Simulation summary

DFT-r2SCAN predicts that Ti3Fe2Cu (space group #123) has a local magnetic moment on Fe of 1.64 μB and a local magnetic moment on Cu of -0.07 μB.

DFT-HSE06 gives SrMgBiI (space group #166) a computed direct band gap of 1.93 eV, a computed electronic band gap E_g with SOC included of 1.24 eV and a computed minimum direct band gap with spin-orbit coupling of 1.34 eV.